{"compound": "PdSiS3", "space_group": "C2/m", "system": "(001) surface", "method": "r2SCAN+rVV10", "specific surface energy [J m-2]": 0.15}
{"compound": "TiW3O8", "space_group": "P63mc, #186", "method": "r2SCAN+U", "net spin moment [μB/atom]": 0.00}